Computed values

Q: What does harmonic transition-state theory on optB88-vdW//rev-vdW-DF2 give for C$_{2}$H$_{6}$(a) → C$_{2}$H$_{5}$(a) + H(a) on CoSi$_{2}$(110)-Co/Si (remark: the same calculation in rev-vdW-DF2 missed its lab check on barriers)?
A: The log10 of the forward rate constant in s⁻¹ (200 °C) is 1.9, the log10 of the forward rate constant in s⁻¹ (300 °C) is 3.5, the log10 of the forward rate constant in s⁻¹ (400 °C) is 4.7, the log10 of the backward rate constant in s⁻¹ (300 °C, per site at unit coverages) is 5.2 and the log10 of the reaction probability per collision from the gas (300 °C) is -8.0.

Q: What does LAK on r2SCAN geometries give for an O atom (bonded to 3 Ga; to 2 Ga without the defect; 2.27 Å from the defect) at interstitial H (charge -1; as H on metal; nearest metals Ga at 1.5 Å, Ga at 1.9 Å, Ga at 2.9 Å, Ga at 3.2 Å and Ga at 3.3 Å) in amorphous Ga$_{2}$O$_{3}$ (remark: such values missed their lab check; a learned potential made the glass; usually not the lowest form at this charge)?
A: The quadrupole coupling C_Q of ¹⁷O is 5.42 MHz.

Task: estimate the optB88-vdW//r2SCAN+rVV10 result for the reaction Mo(NtBu)2(NMe2)2 → Mo(NtBu)(NMe2)2* + NtBu* (Mo(NtBu)2(NMe2)2 = bis(tert-butylimido)bis(dimethylamido)molybdenum) at a full inhibitor layer of pyridine (bound by pyridine → C5H4N* + ½ H2; 4.7 per nm²), less one molecule per cell, on bare W(110) (1.48 nm² cell) (remark: not checked against measurements; from a constrained structure, not a true saddle; the inhibitors move aside, over an unknown barrier).
Answer: transition-state energy (relative to the separated reactants) 4.13 eV, activation barrier (from the adsorbed state) 5.37 eV and shift of the transition-state energy by the inhibitor (inhibited less uninhibited surface, each at its best site) 8.63 eV

Task: estimate the transition-state theory on rev-vdW-DF2//r2SCAN+rVV10 result for the reaction O-H* + Si3H8 → O-SiH2(SiH3)* + SiH4 on amorphous Al$_{2}$O$_{3}$ with 7.2 OH per 100 Å² of surface (1.11 nm² supercell, gas pressure 10 Pa) (remark: this method missed its lab check on sticking probabilities; a higher saddle may lie on the way; includes a surface proton's move; one patch of a glass that a learned potential made; other bonds change too; the slab has a lower form; with estimated vibrations).
Answer: log10 of the net rate per site in s⁻¹, ignoring competing reactions (150 °C) -6.3, log10 of the net rate per site in s⁻¹, ignoring competing reactions (250 °C) -5.4, log10 of the net rate per site in s⁻¹, ignoring competing reactions (350 °C) -4.8 and log10 of the net rate per site in s⁻¹, ignoring competing reactions (450 °C) -4.3

Task: estimate the harmonic transition-state theory on rev-vdW-DF2 result for *Ir(CH$_{2}$CHCH$_{2}$)(CO)$_{3}$ + *H → *Ir(CO)$_{3}$ + *CH$_{3}$CHCH$_{2}$ on Ir(111) (remark: this method missed its lab check on barriers; a bond is so stretched that an adsorbate may be little more than its pieces; a ligand is bound by another atom than usual; the saddle is only one stage's, and another may be higher; a lower path, on which other bonds change too, may exist; the barrier may be far too high, as the path may not begin at the reactant's lowest pose; DFT didn't follow the whole path).
Answer: log10 of the forward rate constant in s⁻¹ (200 °C, per site at unit coverages) -5.1, log10 of the forward rate constant in s⁻¹ (300 °C, per site at unit coverages) -1.6 and log10 of the forward rate constant in s⁻¹ (400 °C, per site at unit coverages) 0.9

Q: What does r2SCAN+rVV10//rev-vdW-DF2 give for the dissociation of adsorbed SiHF$_{3}$ into adsorbed SiF$_{3}$ and H on Mo(110) (remark: not checked against measurements)?
A: The reaction energy (each species adsorbed separately) is -1.79 eV.

Q: What does transition-state theory on HSE06-D3(BJ)//r2SCAN+rVV10 give for the reaction [C4H9S]* + MoO2Cl2 → Cl* + [C4H9S]MoO2Cl at a full inhibitor layer of butanethiol (bound by BuSH + OH* → C4H9S* + H2O; 5.2 per nm²), less one molecule per cell, on amorphous InGaZnO$_{4}$ with 6.9 OH per 100 Å² of surface (1.16 nm² supercell, gas pressure 10 Pa) (remark: not checked against measurements; an unconfirmed saddle; one patch of a glass that a learned potential made; the slab has a lower form; with estimated vibrations)?
A: The Arrhenius activation energy of the reaction from the adsorbed state (400 °C) is 0.28 eV, the log10 of the rate constant of the reaction from the adsorbed state in s⁻¹ (400 °C) is 11.1, the log10 of the reverse rate constant in s⁻¹ (400 °C) is 10.7 and the log10 of the reaction probability per collision (400 °C) is -1.0.

Task: estimate the RPBE at r2SCAN's lattice result for the C self-interstitial (C$_{i}$) in 4H-SiC (4H polytype, charge -1, Cs symmetry, local vibrational mode: the 3rd highest of 4, mostly of atoms other than the defect's C).
Answer: harmonic wavenumber 991 cm-1